Calculated properties

formula & symmetry & functional & remark & result & measured \\
\hline
zinc silicon nitride & R3m & PET-OMAD-S (machine-learned potential) & - & shear modulus (VRH average) 91.39 GPa; modulus of elasticity (Hill average) 234.8 GPa; elastic stiffness constant C11 326.0 GPa; elastic stiffness constant C12 114.3 GPa; elastic stiffness constant C13 97.74 GPa; elastic stiffness constant C33 363.1 GPa & - \\
VGeSi & I4mm & PET-MAD-S 1.6 (machine-learned potential) & - & shear modulus (VRH average) 127.9 GPa; modulus of elasticity (Hill average) 301.4 GPa; elastic stiffness constant C11 236.8 GPa; elastic stiffness constant C12 119.5 GPa; elastic stiffness constant C13 88.36 GPa; elastic stiffness constant C33 347.6 GPa & - \\
rock-salt zinc telluride & - & PET-MAD-S 1.6 (machine-learned potential) & - & shear modulus (VRH average) 31.73 GPa; modulus of elasticity (Hill average) 79.95 GPa; energy relative to zinc blende 335.2 meV per atom; Poisson's ratio νH in the Hill approximation 0.260; longitudinal sound speed in the polycrystalline material 3.791 km s⁻¹; transverse sound velocity vt of the polycrystalline aggregate 2.159 km s⁻¹ & ZnTe (F-43m): shear modulus = 23.5 GPa, Poisson's ratio = 0.31, longitudinal speed of sound = 3.8 km/s (298 K); ZnTe (zincblende, F-43m): Young's modulus = 64 GPa (isotropic polycrystal average) \\
Mo5RuAl2 & P-4m2 & SevenNet-0 (machine-learned potential) & - & shear modulus (VRH average) 75.85 GPa; modulus of elasticity (Hill average) 205.9 GPa; elastic stiffness constant C11 383.9 GPa; elastic stiffness constant C12 178.0 GPa; elastic stiffness constant C13 161.3 GPa; elastic stiffness constant C33 398.3 GPa & - \\
PtPd2NiGe4 & Pm & PET-OMat-S (machine-learned potential) & - & shear modulus (VRH average) 45.93 GPa; modulus of elasticity (Hill average) 123.0 GPa & - \\
ZrMoN2 & P-6m2 & PET-OMat-S (machine-learned potential) & - & shear modulus (VRH average) 82.98 GPa; modulus of elasticity (Hill average) 222.3 GPa; Poisson's ratio νH in the Hill approximation 0.339; longitudinal sound speed in the polycrystalline material 7.011 km s⁻¹; transverse sound velocity vt of the polycrystalline aggregate 3.457 km s⁻¹; Debye temperature (elastic) 493.1 K & - \\
InGaAlP3 & P3m1 & MACE-MPA-0 (machine-learned potential) & - & shear modulus (VRH average) 38.11 GPa; modulus of elasticity (Hill average) 98.77 GPa; elastic stiffness constant C11 136.8 GPa; elastic stiffness constant C12 52.80 GPa; elastic stiffness constant C13 47.22 GPa; elastic stiffness constant C33 158.7 GPa & - \\
GaAlSb2 & R3m & GGA-PBE & - & shear modulus (VRH average) 28.98 GPa; modulus of elasticity (Hill average) 72.06 GPa; elastic stiffness constant C11 90.14 GPa; elastic stiffness constant C12 27.69 GPa; elastic stiffness constant C13 22.48 GPa & - \\
BaBe3O4 & P-62c & revPBE & - & shear modulus (VRH average) 72.99 GPa; modulus of elasticity (Hill average) 183.4 GPa; elastic stiffness constant C11 253.5 GPa; elastic stiffness constant C12 83.53 GPa; elastic stiffness constant C13 53.17 GPa & - \\
InAlN2 & P-4m2 & PET-OMat-S (machine-learned potential) & - & shear modulus (VRH average) 80.39 GPa; modulus of elasticity (Hill average) 205.1 GPa; elastic stiffness constant C11 285.5 GPa; elastic stiffness constant C12 50.00 GPa; elastic stiffness constant C13 121.8 GPa; elastic stiffness constant C33 212.4 GPa & - \\
HgZnSe2 & P3m1 & GGA-PBEsol & doubtful & shear modulus (VRH average) 17.96 GPa; modulus of elasticity (Hill average) 48.63 GPa; elastic stiffness constant C11 75.38 GPa; elastic stiffness constant C12 45.40 GPa; elastic stiffness constant C13 38.82 GPa; elastic stiffness constant C33 106.0 GPa & - \\
ZrTiC2 & C2/m & PET-OMAD-S (machine-learned potential) & - & shear modulus (VRH average) 153.3 GPa; modulus of elasticity (Hill average) 375.5 GPa; Poisson's ratio νH in the Hill approximation 0.224; longitudinal sound speed in the polycrystalline material 8.507 km s⁻¹; transverse sound velocity vt of the polycrystalline aggregate 5.071 km s⁻¹; Debye temperature (elastic) 743.5 K & - \\